formula	symmetry	case	theory	remark	surface energy per unit area [J/m²]
ZrNiGa	P-62m	(10-10) surface, 5.9 Å film	DFT-HSE06	doubtful: it includes the strain energy of another functional's geometry	2.31
NiTiBaAs₂	I4̄m2, no. 119	(100) slab, 10.0 Å thin film	DFT-r2SCAN	-	1.19